Simulation summary

* diffusion of the Al self-interstitial along the metastable form of the coincidence interface of NiAl(110) with N-terminated wurtzite AlN(000-1), 8:11 coincidence cell, rotation angle 12.4°, AlN strained by 3.7% and -2.7%: RPBE (remark: the same calculation in r2SCAN missed its lab check; an idealized interface; the defect's lowest form includes an antisite, and might come apart; a path might leave an antisite behind; may depend on the cell's width; the clean interface may be only metastable) [001] migration barrier 2.75 eV, minimum migration barrier over directions, relative to the bulk value 1.13 eV, migration barrier in the easiest direction minus the bulk's, plus the segregation energy -3.95 eV
* hexagonal GaN, niobium at the gallium position (NbGa), q = +2, defect density 1×10²⁰ cm⁻³, without phonon-carrier scattering, orientational average: r2SCAN + T-matrix and Boltzmann transport (remark: this method missed its lab check on dopants that give free carriers; the defect's scattering is probably a little low) phonon thermal conductivity at 300 K with defect-induced force-constant changes but no mass difference 161 W m-1 K-1
* amorphous In-Ga-Zn-O (In:Ga:Zn = 3:1:1), O atom (bonded to 1 In, 1 Ga and 2 Zn; 3.83 Å from the defect) at interstitial H (charge -1; as H on metal; nearest metals In at 1.8 Å, Zn at 1.9 Å, Ga at 2.7 Å, In at 2.9 Å and In at 3.3 Å): DFT (r2SCAN) (remark: not checked against measurements; a learned potential made the glass; usually not the lowest form at this charge; without the cell's charged background, about 0.2 eV higher per unit of positive charge; with the core hole its sign may differ) initial-state chemical shift of the O 1s binding energy from its mean in the defect-free film 0.36 eV, initial-state O 1s core-level binding energy shift relative to the same atom in the defect-free structure -0.11 eV
* amorphous In-Ga-Zn-O (In:Ga:Zn = 1:1:2), O atom (of a hydroxyl; neighbours Zn at 2.01 Å (which has 4 O), Zn at 2.08 Å (5 O), In at 2.36 Å (6 O); H at 0.970 Å; 0.97 Å from the defect) at interstitial H (charge +1; as a hydroxyl; nearest metals Zn at 2.4 Å, Zn at 2.6 Å, Zn at 2.9 Å, In at 2.9 Å and In at 3.4 Å): r2SCAN with a full core hole (remark: such values missed their lab check; a learned potential made the glass) shift in the O K-edge absorption threshold with respect to the same atom without the defect 1.71 eV, O K-edge XAS spectral centroid relative to that of the same atom in the absence of the defect 0.84 eV
* isolated neutral Si–Ta atom pair, head-on impact, CM-frame energies, lowest electronic state obtained: scalar-relativistic CCSD(T) (remark: not checked against measurements) apsis of the collision at 300 eV 0.794 Å, apsis of the collision at 1000 eV 0.561 Å
* La2Ir3Ge5 (lanthanum iridium germanide) [Ibam], r²SCAN geometry, c < a < b setting: HSE06 + Boltzmann transport with a constant mean free path (remark: not checked against measurements) transverse orbital magnetoresistance ratio averaged over three axes for field times mean free path of 100 T nm 5.3 %, transverse orbital magnetoresistance ratio averaged over three axes for field times mean free path of 1000 T nm 99 %, three-axis-averaged longitudinal orbital magnetoresistance at Bλ = 100 T·nm 2.3 %, three-axis-averaged longitudinal orbital magnetoresistance at Bλ = 1000 T·nm 26 %
* bare RuAl(110) surface, C atom (bonded to 3 F, and to Ru of the surface) of intact adsorbed CF3, adsorbed at an areal density of 1.00/nm²: r2SCAN on r2SCAN+rVV10 geometries (remark: at best metastable, as a reacted form is lower) ground-state Bader charge of C 1.51 e, final-state partial charge on C from Bader analysis, including the charge of the core hole 0.79 e, increase in the adsorbate's Bader electron population with the core hole (an overestimate of the charge transfer) 0.71
* outward diffusion of B at the Si-terminated tetragonal MoSi2(112) surface, 1.2 B atoms/nm², from its most stable site up to 2.15 Å deep to that on the surface: r2SCAN+rVV10 + harmonic transition-state theory on rescaled rev-vdW-DF2 geometries and vibrations (remark: not checked against measurements) log₁₀(k/s⁻¹) at 200 °C 2.8, log₁₀(k/s⁻¹) at 300 °C 4.6, log₁₀(k/s⁻¹) at 400 °C 5.9
* gas-phase silylation reaction HfCl4 + SiH2Cl2 → Hf(SiHCl2)Cl3 + HCl: r2SCAN-D4//ωB97X-D3(BJ) (remark: not checked against measurements; the saddle lies below the separated products) activation enthalpy ΔH‡ at 298 K for the singlet pathway from isolated reactants 181.7 kJ mol⁻¹
* InGaZnO4 [P2/m], interstitial H next to interstitial O, Ga and Zn ordered in rows, charge +1, C1 symmetry, local vibrational mode: the 2nd highest of 4, a bend or wag of H across its bond to O: DFT (r2SCAN) harmonic frequency shift on replacing the defect's hydrogen with deuterium -284.7 cm-1, harmonic H/D frequency ratio with the defect's H replaced by D 1.370, ¹⁶O → ¹⁸O isotope shift of the harmonic frequency for an O atom 0.99 Å from the defect H atom -1.6 cm-1
* Si(nPr)(OMe)3 adsorbed on α-cristobalite SiO2(101) with 4.9 single silanols per nm², coverage 0.61 per nm², intact: ωB97M-V//r2SCAN+rVV10 (remark: the same calculation in r2SCAN+rVV10 missed its lab check) adsorption energy E_ads (negative = exothermic) -1.15 eV
* SiO2 on Si(001) (model 3), O atom (bonded to 2 Si at 1.61 to 1.64 Å with an angle of 131°; 3.3 Å from the defect's centre; 1.6 Å into the Si from the interface) at a Si dangling bond (backed by three Si, a model of the Pb1 centre) (charge +1; 1.4 Å into the Si from the interface) in a stack: hybrid DFT (HSE06) (remark: one small model of the interface) ground-state O partial charge from intrinsic atomic orbitals -0.91 e
* atomic N adsorbed on bare cubic TaN(100), distorted, areal density of adsorbates: 0.65 nm⁻²: RPBE (remark: the same calculation in r2SCAN+rVV10 missed its lab check; the thin slab distorts; the surface is metastable, as it has a lower form; a bond of the surface opens) adsorption energy E_ads (negative = exothermic) -4.96 eV, adsorption energy E_ads, with ½ E(N2) as the adsorbate reference 0.11 eV
* As in place of one Ru atom in the top plane of the stepped Ru(10-15) surface: r2SCAN+rVV10 on rescaled rev-vdW-DF2 geometries (remark: the same calculation in rev-vdW-DF2 missed its lab check on pure metals) E_subst for As replacing Ru, with μ(As) = E(AsH3, gas) − (3/2)E(H2, gas) and μ(Ru) = E(solid Ru) per atom -3.25 eV, segregation energy E_seg with respect to the same type of site at a depth of 3.9 Å (negative if this site is favoured) -3.40 eV
* a-Si2N2O with NH2, OH and NH surface densities of 1.7, 3.4 and 3.4 nm⁻², band of the Si-O stretch of OH bonded to Si (mixed with the motion of the slab's own bonds; the higher in wavenumber of 2 such; 3 modes per cell), simulation cell of 1.2 nm²: r2SCAN+rVV10 (remark: such values missed their lab check in r2SCAN+rVV10; one small patch, and a learned potential made the glass) position of the band's lowest-lying mode in the harmonic approximation 945 cm-1, highest harmonic frequency in the band 965 cm-1, harmonic frequency (E ⊥ surface) 946 cm-1, harmonic wavenumber for an electric field parallel to the surface 962 cm-1
* clean CoSi2(111) with the surface stacking sequence Si/Co/Si, Ti atom (bonded to 4 N, and to Co of the surface) of intact adsorbed Ti(NMe2)4, adsorbed at an areal density of 0.91/nm²: r2SCAN on r2SCAN+rVV10 geometries ground-state Bader charge of Ti 1.83 e, final-state partial charge on Ti from Bader analysis, including the charge of the core hole 1.45 e, increase in the adsorbate's Bader electron population with the core hole (an overestimate of the charge transfer) 1.18
* the gas-phase reaction AuMe(PH3) → AuMe + PH3: ωB97M-V//PBE0-D3(BJ) (remark: this method missed its lab check) BDE at 298 K 142.7 kJ mol⁻¹, reaction Gibbs free energy at 298 K and 1 bar 102 kJ mol⁻¹, reaction Gibbs free energy at 500 K and 1 bar 74 kJ mol⁻¹, reaction Gibbs free energy at 700 K and 1 bar 46 kJ mol⁻¹
* bare W(110), tetrakis(dimethylamido)zirconium adsorbed on a full inhibitor layer of (dimethylamino)trimethylsilane (bound by SiMe3(NMe2) → SiC5H14N* + ½ H2; 2.0 per nm²), less one molecule per cell,, 1.48 nm² cell, gas at 10 Pa: transition-state theory on optB88-vdW//r2SCAN+rVV10 (remark: not checked against measurements; with estimated vibrations) log10 θ_mol,eq (fractional, non-reactive) at 250 °C -1.1
* hexagonal GeO2, nitrogen at the oxygen position (NO), charge +1, spin 1, about C1 symmetry, nucleus: Ge with 3 O at 1.71 to 1.72 Å and 1 N at 1.95 Å, 1.95 Å from the atom with the most spin: r2SCAN on HSE06 geometries (remark: a lower, rearranged state exists; the isotropic part lacks core polarization) isotropic hyperfine coupling A_iso of the ⁷³Ge nucleus 8.33 MHz, ⁷³Ge anisotropic hf coupling A_aniso (A∥ = A_iso + 2A_aniso) 0.38 MHz
* amorphous In-Ga-Zn-O (In:Ga:Zn = 4:2:3), O atom (bonded to 2 In and 1 Ga; 3.63 Å from the defect) at an O vacancy (charge 0; the missing O was bonded to 3 In; nearest metals In at 1.5 Å, In at 2.1 Å, In at 2.5 Å, Zn at 2.8 Å and Zn at 3.3 Å): LAK on r2SCAN geometries (remark: such values missed their lab check; a learned potential made the glass) C_Q (e²qQ/h) of ¹⁷O 4.63 MHz
* gaseous IrBr2⁺, quintet, cation of: iridium dibromide: ωB97X-D3(BJ) (remark: a ground state's spin is unsure) Ir–Br distance (center to ligand) 2.288 Å, Br–Ir–Br valence angle 157 degrees
* elementary step CH3CH2NHCH3* → CH3CHNHCH3* + H* at the Ni/Si-terminated (111) surface of NiSi: harmonic transition-state theory on r2SCAN+rVV10//rev-vdW-DF2 (remark: the same calculation in rev-vdW-DF2 missed its lab check on barriers; a much lower path may exist; no saddle was found on the path) log10(kf/s⁻¹) at 200 °C 1.3, log10(kf/s⁻¹) at 300 °C 3.7, log10(kf/s⁻¹) at 400 °C 5.5, log10 of the reverse reaction rate per site in s⁻¹ at unit coverages and 300 °C -0.1, log₁₀ of the surface reaction probability per collision from the gas phase at 300 °C 0.0
* Si–O bond cleavage in Si(OH)2F-OSi(OH)3 (SiO2 cluster model) by two HF molecules in aqueous solution, 3 extra explicit H2O, [preassociated etchant] = 1 M, associative mechanism: PBE0-D3(BJ)/SMD//B3LYP-D4 (remark: this method missed its lab check; the change with temperature is unreliable) log10 of the per-bond transition state theory rate in s⁻¹ at 80 °C with 1 M preformed etchant complex 4.9
* GaSb (gallium antimonide) [F-43m], glide on (001) with slip vector 1/2[110], glide plane in the 1.53 Å interlayer gap: LDA on r2SCAN geometries (remark: not checked against measurements) unstable stacking fault energy γ_usf with relaxation only normal to the slip plane 1388 mJ/m²